DFT results

Within LDA, ZnPb2I6 (C2/m, No. 12) is found to have a formation energy of -0.86 eV/atom.
OsPdBi (F-43m) was studied in optB88-vdW, where its formation energy equals 1.07 eV/atom.
Ti2GaB3 (Imm2, No. 44) was studied in RPA@r2SCAN, where its formation energy equals -0.54 eV/atom.
Within r2SCAN+rVV10, GePb3C3Sn (Pmm2, No. 25) is found to have a formation energy of 1.09 eV/atom.
Within PET-OMat-S (machine-learned potential), MgY2Ag (P4mm) is found to have a formation energy of -0.15 eV/atom.
Within SevenNet-l3i5 (machine-learned potential), Cs4BeAs2 (R-3m) is found to have a formation energy of -0.43 eV/atom.
Hg2Zn3S3Te2 (R3m) was studied in MACE-MPA-0 (machine-learned potential), where its formation energy equals -0.39 eV/atom.
HfIrCu (Cmcm, No. 63) was studied in HSE06, where its formation energy equals -0.69 eV/atom.
Li4ZnN2 (R-3m) was studied in PBEsol, where its formation energy equals -0.45 eV/atom.
Within PBEsol, RuPdSi2 (Pmc2_1, No. 26) is found to have a formation energy of -0.68 eV/atom.
Within r²SCAN, Pb2Zn3S2Te3 (R3m, No. 160) is found to have a formation energy of -0.50 eV/atom.
LiYSe2 (P-3m1, No. 164) was studied in r²SCAN, where its formation energy equals -1.95 eV/atom.
AgTaTe3 (Cmcm) was studied in r²SCAN, where its formation energy equals -0.25 eV/atom.
Within HSE06, Ag2LuGaSe4 (I-4) is found to have a formation energy of -0.88 eV/atom.
Ni2PdIn (P4/mmm, No. 123) was studied in SevenNet-l3i5 (machine-learned potential), where its formation energy equals -0.18 eV/atom.
KNaCdSiS2Se2 (P1, No. 1) was studied in r2SCAN+D3(BJ), where its formation energy equals -1.05 eV/atom.
Zr2N (I41/amd) was studied in MS2 (remark: doubtful: it includes the strain energy of another functional's geometry), where its formation energy equals -1.34 eV/atom.
Within HSE06, Rb2Au2Se3S (Amm2, No. 38) is found to have a formation energy of -0.64 eV/atom.
AgCu3Ga2 (P3m1, No. 156) was studied in PET-OMat-S (machine-learned potential), where its formation energy equals 0.03 eV/atom.
W2O2Cl3F3 (Pm) was studied in r2SCAN+rVV10, where its formation energy equals -2.03 eV/atom.
Within SCAN, ScPt7 (Fm-3m) is found to have a formation energy of -0.59 eV/atom.
Within LDA, Sc2InYN4 (R-3m, No. 166) is found to have a formation energy of -1.65 eV/atom.
ZrTaV4 (F-43m, No. 216) was studied in PET-OMat-S (machine-learned potential), where its formation energy equals -0.01 eV/atom.
Within revTPSS, VPd2Pt (P4/mmm, No. 123) is found to have a formation energy of -0.33 eV/atom.
Within vdW-DF2, GaAlTe2 (P-6m2, No. 187) is found to have a formation energy of -0.47 eV/atom.
MoAs2 (C2/m, No. 12) (C2 before optimization) was studied in MS0 (remark: doubtful: it includes the strain energy of another functional's geometry), where its formation energy equals -0.29 eV/atom.
Within r²SCAN, InAlNSb (P2221) (remark: doubtful: it relaxed to a cell whose proportions differ from the given one's by over 8%) is found to have a formation energy of -0.10 eV/atom.
YZnAsO (P4/nmm) was studied in PBEsol, where its formation energy equals -1.87 eV/atom.
Within MS0, RbTlS (R3m, No. 160) is found to have a formation energy of -0.75 eV/atom.
Within PET-OMat-S+D3(BJ) (machine-learned potential), Te4Bi3AsSe2 (Cm, No. 8) is found to have a formation energy of -0.23 eV/atom.
Within PET-OMat-S (machine-learned potential), Ti4Zr4Bi3Sb (Amm2, No. 38) is found to have a formation energy of -0.23 eV/atom.
Within HSE06, Hg4O2TeS (Cm) is found to have a formation energy of -0.12 eV/atom.